[GGA-PBE] sodium chromium oxide (NaCrO2) (C2/m), neutral O self-interstitial (O_i), 32-atom supercell: net spin magnetization integrated over the cell = 0.000 μ_B, maximum spin magnetic moment on a single atom = 2.929 μ_B
[r²SCAN] MoS4Se2W2, Fe substitutional on W (Fe_W) (next to 6 S) in a sheet, x_Fe = 25%: net spin magnetization integrated over the cell = 2 μ_B, maximum spin magnetic moment on a single atom = 2.410 μ_B
[DFT-LDA] Sr2BN2Br (R-3m), S substituting for Br, 1 in 4: net spin magnetization integrated over the cell = 1 μ_B, maximum spin magnetic moment on a single atom = 0.243 μ_B
[DFT-LDA] Sn2SSe3 (P3m1), Bi substituting for Sn (next to 6 Se), 12.5% Bi (remark: doubtful): net spin magnetization integrated over the cell = 0.000 μ_B, maximum spin magnetic moment on a single atom = 0.000 μ_B
[GGA-PBE] Al3AsGa3P5 (P1), neutral P vacancy (V_P) (site 2 of 5), 24-atom supercell (remark: doubtful): net spin magnetization integrated over the cell = 0.083 μ_B, maximum spin magnetic moment on a single atom = 0.014 μ_B
[GGA-PBEsol] AlInN6Sc4 (Cmmm), neutral N vacancy (V_N) (site 1 of 4), 24-atom supercell (remark: doubtful): net spin magnetization integrated over the cell = 0.001 μ_B, maximum spin magnetic moment on a single atom = 0.000 μ_B
[GGA-PBE] rocksalt rubidium bromide (Fm-3m), neutral Rb vacancy (V_Rb), 32-atom supercell (remark: doubtful): net spin magnetization integrated over the cell = 0.925 μ_B
[GGA-PBEsol] indium(II) sulfide (InS), P substitutional on S (P_S) in a sheet, x_P = 5.56% (remark: doubtful): net spin magnetization integrated over the cell = 1 μ_B
[r²SCAN] InGa2N3 (P3m1), Fe substituting for Ga (site 2 of 2), 1 in 8: net spin magnetization integrated over the cell = 5 μ_B, maximum spin magnetic moment on a single atom = 3.872 μ_B
[PBEsol+D3(BJ)] sellaite (magnesium difluoride), neutral Mg vacancy (V_Mg), 24-atom supercell (remark: doubtful): net spin magnetization integrated over the cell = 1.999 μ_B, maximum spin magnetic moment on a single atom = 0.312 μ_B
[r2SCAN+rVV10] gallium mononitride (GaN), Fe substitutional on Ga (Fe_Ga), substitution level 1/24: net spin magnetization integrated over the cell = 5 μ_B, maximum spin magnetic moment on a single atom = 3.605 μ_B
[GGA-PBE] ordered Ge0.5Si0.5O2 (I41md), In substitutional on Ge (In_Ge), substitution level 1/6 (remark: doubtful): net spin magnetization integrated over the cell = 0.340 μ_B, maximum spin magnetic moment on a single atom = 0.024 μ_B
[PBE+D3] B4NP3 (Pmm2), neutral P vacancy (V_P) (site 2 of 2), 32-atom supercell (remark: doubtful): net spin magnetization integrated over the cell = 1 μ_B
[GGA-PBE] MnSe (R-3m), neutral Se vacancy, 28-atom cell: net spin magnetization integrated over the cell = 0.000 μ_B, maximum spin magnetic moment on a single atom = 4.040 μ_B
[RPBE] NNaSn (P63mc), Sb substitutional on Sn (Sb_Sn), x_Sb = 25% (remark: doubtful): net spin magnetization integrated over the cell = 0.110 μ_B, maximum spin magnetic moment on a single atom = 0.021 μ_B
[GGA-PBE] GeO8Zr3 (I-42m), neutral Zr vacancy (V_Zr) (8-fold site), 24-atom supercell (remark: doubtful): net spin magnetization integrated over the cell = 4 μ_B
[HSEsol] AlAsIn3P3 (P3m1), Si substitutional on P (Si_P) (next to 1 Al and 3 In), x_Si = 16.7% (remark: doubtful): net spin magnetization integrated over the cell = 0.000 μ_B, maximum spin magnetic moment on a single atom = 0.000 μ_B
[HSEsol] In3GaN3As (P3m1), neutral Ga vacancy, 32-atom cell (remark: doubtful): net spin magnetization integrated over the cell = 0.500 μ_B, maximum spin magnetic moment on a single atom = 0.163 μ_B
[LAK] ordered Ge0.4Si0.6 (Cm), neutral Ge vacancy (V_Ge) (next to 4 Si), 30-atom supercell: net spin magnetization integrated over the cell = 1.999 μ_B, maximum spin magnetic moment on a single atom = 0.205 μ_B
[GGA-PBEsol] AsB2Sb (R3m), neutral As vacancy (V_As), 28-atom supercell: net spin magnetization integrated over the cell = 1 μ_B, maximum spin magnetic moment on a single atom = 0.147 μ_B
[PBEsol+D3(BJ)] SSeSn (P3m1), As substitutional on Se (As_Se) (site 2 of 3), substitution level 1/12 (remark: doubtful: the moment doesn't fit the electron count, so bands are partly filled on this k-mesh): net spin magnetization integrated over the cell = 0.776 μ_B, maximum spin magnetic moment on a single atom = 0.220 μ_B
[DFT-LDA] beta-trigermanium tetranitride (P63/m), C substitutional on N (C_N) (site 1 of 2), substitution level 1/24: net spin magnetization integrated over the cell = 1 μ_B, maximum spin magnetic moment on a single atom = 0.355 μ_B
[WC] tungstia (WO3) (P4/mmm), neutral W vacancy (V_W), 32-atom simulation cell, +2% equibiaxial strain parallel to (001): net spin magnetization integrated over the cell = 5.909 μ_B, maximum spin magnetic moment on a single atom = 0.747 μ_B
[GGA-PBEsol] Cd4ZnS3Se2 (Cm), As substituting for S (site 1 of 3), 1 in 9 (remark: doubtful: the moment doesn't fit the electron count, so bands are partly filled on this k-mesh): net spin magnetization integrated over the cell = 0.536 μ_B, maximum spin magnetic moment on a single atom = 0.089 μ_B
[MS2] aluminium arsenide (AlAs), neutral Al vacancy (V_Al), 32-atom supercell: net spin magnetization integrated over the cell = 2.997 μ_B, maximum spin magnetic moment on a single atom = 0.223 μ_B
[PBE+D3(BJ)] Mg4SSeTe2 (Pm), Bi substitutional on Se (Bi_Se), substitution level 1/4 (remark: doubtful): net spin magnetization integrated over the cell = 0.333 μ_B, maximum spin magnetic moment on a single atom = 0.173 μ_B
[GGA-PBE] 2H-tungsten(IV) selenide (P63/mmc), Cl substitutional on Se (Cl_Se), biaxial ε∥ = -0.5% on (0001), doping level 1/16 (remark: doubtful): net spin magnetization integrated over the cell = 0.000 μ_B, maximum spin magnetic moment on a single atom = 0.000 μ_B
[GGA-PBE] LuO6Y3 (R3), neutral Y vacancy (V_Y) (site 3 of 3), 30-atom supercell: net spin magnetization integrated over the cell = 3 μ_B, maximum spin magnetic moment on a single atom = 0.487 μ_B
[HSE] LiCrO2 (C2/m), neutral Li vacancy, 32-atom cell (remark: doubtful): net spin magnetization integrated over the cell = 0.499 μ_B, maximum spin magnetic moment on a single atom = 2.858 μ_B
[GGA-PBE] AlGaO3 (P-1), Pb substitutional on Al (Pb_Al), substitution level 1/6 (remark: doubtful): net spin magnetization integrated over the cell = 0.958 μ_B
[PBE0] Ga4S2SeTe (P3m1), Bi substitutional on Te (Bi_Te), substitution level 1/4 (remark: doubtful): net spin magnetization integrated over the cell = 0.000 μ_B, maximum spin magnetic moment on a single atom = 0.000 μ_B
[r²SCAN] ordered Ga0.5Al0.5P (P3m1), neutral P vacancy (V_P) (next to 1 Al and 3 Ga), 36-atom supercell (remark: doubtful): net spin magnetization integrated over the cell = 0.500 μ_B, maximum spin magnetic moment on a single atom = 0.036 μ_B